crystal & case & theory & remark & result \\
\hline
AlN with 6.25% cation-site Hf doping compensated by 2.08% cation-site vacancies in the layered-hexagonal (h-BN-type) phase, layers held planar & on a wurtzite-phase (0001) template at +3% epitaxial strain, single quasirandom Al$_{44}$Hf$_3$N$_{48}$ supercell & r2SCAN+rVV10 & - & crystal volume per cation-sublattice site 19.55 Å^3; c/a axial ratio 1.337; in-plane film stress, averaged over the two in-plane directions (tensile > 0) -11.6 GPa \\
polar orthorhombic (Pca21) Hf0.5Zr0.5O2 with Zn on 3.12% of the cation sites and compensating vacancies on 1.56% of the O sites & (111) film at 0% biaxial strain, one quasi-random Zr16Hf15ZnO63 cell, uniform polarization reversal with the polar and spacer layers swapping roles & r2SCAN+rVV10 & - & transition-state cell volume normalised by the number of cation sites 33.65 Å^3; computed energy gap (at the transition state) 4.27 eV \\
Mg-substituted polar orthorhombic Hf$_{0.75}$Zr$_{0.25}$O$_2$ with Mg on 6.25% of cation sites and 3.12% of the O sites vacant to compensate it & fully relaxed, single Hf$_{23}$Zr$_7$Mg$_2$O$_{62}$ SQS & r2SCAN+rVV10 & - & crystal volume per cation-sublattice site 33.23 Å^3; mean polar shift of the anions from ideal fluorite positions 0.248 Å \\
sphalerite-type GaN with 18.8% Mg occupancy of the cation sites and a compensating vacancy fraction of 6.25% on the N sites & fully relaxed, single Ga$_{39}$Mg$_9$N$_{45}$ SQS & r2SCAN+rVV10 & - & crystal volume per cation-sublattice site 23.64 Å^3 \\
polar Pca2₁ orthorhombic ZrO$_2$ & film orientation (101), biaxial strain +1%, switching mode uniform, path with polar and spacer layers exchanged & r2SCAN+rVV10 & another path to the same state is lower & transition-state cell volume normalised by the number of cation sites 36.06 Å^3; computed energy gap (at the transition state) 4.93 eV \\
magnesium-doped BeO, hexagonal BN-like polymorph with planarity enforced, 4.17% cation-site doping & fully relaxed, single Be$_{46}$Mg$_2$O$_{48}$ SQS & r2SCAN+rVV10 & - & crystal volume per cation-sublattice site 16.19 Å^3; c/a axial ratio 1.870 \\
lanthanum and tantalum co-doped HfO$_2$, antipolar orthorhombic phase (Pbca), at 6.25% and 6.25% of cation sites, respectively & in-plane lattice fixed to the polar phase's (001) plane at 0% biaxial strain, most stable orientation of this phase, one Hf$_{28}$La$_2$Ta$_2$O$_{64}$ special quasirandom structure & r2SCAN+rVV10 & - & crystal volume per cation-sublattice site 33.45 Å^3; in-plane film stress, averaged over the two in-plane directions (tensile > 0) -0.3 GPa \\
(Be, Hf)-codoped w-GaN with Be on 4.17% and Hf on 4.17% of cation sites & fully relaxed, one Ga$_{44}$Be$_2$Hf$_2$N$_{48}$ SQS, uniform switching through the layered hexagonal (P6_3/mmc) structure & r2SCAN+rVV10 & - & transition-state cell volume normalised by the number of cation sites 22.26 Å^3; c/a at the transition state 1.434; computed energy gap (at the transition state) 1.89 eV \\
Ho-substituted polar orthorhombic HfO$_2$ with Ho on 12.5% of cation sites and 3.12% of the O sites vacant to compensate it & fully relaxed at zero stress, one Hf$_{28}$Ho$_4$O$_{62}$ special quasirandom structure, uniform switching path that exchanges the polar and spacer layers & r2SCAN+rVV10 & 4f levels left out & transition-state cell volume normalised by the number of cation sites 33.86 Å^3; computed energy gap (at the transition state) 4.42 eV \\
polar orthorhombic (Pca21) ZrO2 with Sc on 12.5% of the cation sites and compensating vacancies on 3.12% of the O sites & (001) film at -2% biaxial strain, one quasi-random Zr28Sc4O62 cell, uniform polarization reversal through the tetragonal structure & r2SCAN+rVV10 & the polar phase is strongly distorted & transition-state cell volume normalised by the number of cation sites 32.77 Å^3; computed energy gap (at the transition state) 4.22 eV \\
(Li, Hf)-codoped w-GaN with Li on 12.5% and Hf on 25% of cation sites & zero stress, single Ga$_{30}$Hf$_{12}$Li$_6$N$_{48}$ SQS, lowest-energy unconstrained switching path found, 48 f.u. reversed & r2SCAN+rVV10 & - & transition-state cell volume normalised by the number of cation sites 24.60 Å^3; c/a at the transition state 1.534; computed energy gap (at the transition state) 2.00 eV \\
layered hexagonal (held flat) AlN with Mg on 12.5% of the cation sites and Hf on 12.5% of the cation sites, with the dopants filling whole columns along c & supercell of Al$_{36}$Mg$_6$Hf$_6$N$_{48}$, σ$_{ij}$ = 0 for all components & r2SCAN+rVV10 & - & crystal volume per cation-sublattice site 21.05 Å^3; c/a axial ratio 1.276 \\
wurtzite GaN with In on 16.7% of the cation sites & (0001) film at -3% biaxial strain, one quasi-random Ga40In8N48 cell, lowest unconstrained path found for polarization reversal in 48 formula units & r2SCAN+rVV10 & - & transition-state cell volume normalised by the number of cation sites 23.42 Å^3; c/a at the transition state 1.749; computed energy gap (at the transition state) 1.80 eV \\
nonpolar orthorhombic Pbcn polymorph of HfO$_2$ at cation fractions of 3.12% Mg and 3.12% Mo & fully relaxed, single Hf$_{30}$MgMoO$_{64}$ SQS & r2SCAN+rVV10 & - & crystal volume per cation-sublattice site 36.24 Å^3 \\
anion-doped polar o-ZrO$_2$ with 3.12% of the anion sites occupied by N and 1.56% of the O sites vacant as charge compensation & (111) film at -2% biaxial strain, Zr32O61N2 cell, lowest unconstrained path found for polarization reversal in 32 formula units & r2SCAN+rVV10 & - & transition-state cell volume normalised by the number of cation sites 33.47 Å^3; computed energy gap (at the transition state) 3.80 eV \\
polar orthorhombic (Pca21) Hf0.5Zr0.5O2 & (011) film at +1% biaxial strain, one quasi-random Hf16Zr16O64 cell, uniform polarization reversal with the polar and spacer layers swapping roles & r2SCAN+rVV10 & - & transition-state cell volume normalised by the number of cation sites 34.03 Å^3; computed energy gap (at the transition state) 4.92 eV \\
gadolinium-doped HfO$_2$, antipolar orthorhombic phase (Pbca), 12.5% of cation sites doped, 3.12% of oxygen sites vacant as compensation & in-plane lattice fixed to the polar phase's (001) plane at 0% biaxial strain, most stable orientation of this phase, one Hf$_{28}$Gd$_4$O$_{62}$ special quasirandom structure & r2SCAN+rVV10 & - & crystal volume per cation-sublattice site 34.02 Å^3; in-plane film stress, averaged over the two in-plane directions (tensile > 0) 0.7 GPa \\
La:HfO$_2$ in the antipolar Pbca phase with 12.5% cation-site substitution and compensating vacancies on 3.12% of the O sublattice, dopants filling adjacent polar-phase (010) cation planes in turn & supercell of Hf$_{28}$La$_4$O$_{62}$, σ$_{ij}$ = 0 for all components & r2SCAN+rVV10 & - & crystal volume per cation-sublattice site 34.29 Å^3 \\
(Zn, W)-codoped w-GaN with Zn on 25% and W on 8.33% of cation sites & zero stress, single Ga$_{32}$Zn$_{12}$W$_4$N$_{48}$ SQS, lowest-energy unconstrained switching path found, 48 f.u. reversed & r2SCAN+rVV10 & - & transition-state cell volume normalised by the number of cation sites 24.06 Å^3; c/a at the transition state 1.647; computed energy gap (at the transition state) 0.40 eV \\
layered hexagonal AlN co-doped with 16.7 cat% Ca and 16.7 cat% Si, held flat & on a wurtzite-phase (0001) template at -2% epitaxial strain, single quasirandom Al$_{32}$Ca$_8$Si$_8$N$_{48}$ supercell & r2SCAN+rVV10 & - & crystal volume per cation-sublattice site 21.75 Å^3; c/a axial ratio 1.659; in-plane film stress, averaged over the two in-plane directions (tensile > 0) -19.1 GPa \\
Pca2₁ HfO$_2$ with Ba on 3.12% and Mo on 3.12% of the cation sites & zero pressure, single Hf$_{30}$BaMoO$_{64}$ SQS realization, uniform (no nucleation or domain walls) switching via Pbcm with through-plane O displacement past the cations & r2SCAN+rVV10 & - & transition-state cell volume normalised by the number of cation sites 32.93 Å^3; computed energy gap (at the transition state) 1.84 eV \\
Pca2₁ ZrO$_2$ with Ge on 3.12% and Ti on 3.12% of the cation sites & zero stress, single Zr$_{30}$GeTiO$_{64}$ SQS, lowest-energy unconstrained switching path found, 32 f.u. reversed & r2SCAN+rVV10 & - & transition-state cell volume normalised by the number of cation sites 33.90 Å^3; computed energy gap (at the transition state) 3.73 eV \\
nonpolar Pbcn phase of HfO$_2$ with 12.5% cation-site Gd and 6.25% anion-site F substitution & fully relaxed, single Hf$_{28}$Gd$_4$O$_{60}$F$_4$ SQS & r2SCAN+rVV10 & - & crystal volume per cation-sublattice site 36.33 Å^3 \\
wurtzite GaN with Mg on 16.7% of the cation sites and Ti on 16.7% of the cation sites & (0001) film at 0% biaxial strain, one quasi-random Ga32Mg8Ti8N48 cell, lowest unconstrained path found for polarization reversal in 48 formula units & r2SCAN+rVV10 & - & transition-state cell volume normalised by the number of cation sites 23.63 Å^3; c/a at the transition state 1.621; computed energy gap (at the transition state) 1.79 eV \\